Computed values

At the DD-PBE0 on HSE06 geometries level, the complex formed by F replacing O and Li replacing Ga in monoclinic gallia (defect charge +2, electron spin 3/2, Ga site with 4 bonds to O averaging 1.84 Å plus O site with 4 bonds to Ga averaging 2.01 Å, symmetry close to Cs) (remark: the ground state is unsure) shows a total spin population on the F atoms of 0.00 electrons, a total spin population on the Ga atoms of -0.06 electrons, a total spin population on the Li atoms of -0.01 electrons and a total spin population on the O atoms of 3.06 electrons. According to r2SCAN on HSE06 geometries, the complex formed by F replacing O and N replacing O in polar orthorhombic hafnium dioxide [Pca2₁, orthorhombic] (charge state +1, total spin 1/2, O sites with CN = 3 (avg. O–Hf 2.10 Å) and CN = 3 (avg. 2.10 Å), point group ≈ C1) (remark: the electron may be partly the host's own) has a total spin population on the F atoms of 0.00 electrons, a total spin population on the Hf atoms of -0.02 electrons, a total spin population on the N atoms of 0.83 electrons and a total spin population on the O atoms of 0.19 electrons. According to HSE, F on O's site next to La on Hf's site in HfZrO4 [Pc] (polar orthorhombic phase, Hf and Zr in alternate (001) planes, charge +1, spin 1/2, on the O site with 1 Hf and 2 Zr at a mean 2.11 Å, about C1 symmetry) (remark: a lower, rearranged state exists) has a total spin population on the F atoms of 0.00 electrons, a total spin population on the Hf atoms of -0.02 electrons, a total spin population on the La atoms of 0.03 electrons, a total spin population on the O atoms of 0.99 electrons and a total spin population on the Zr atoms of -0.01 electrons.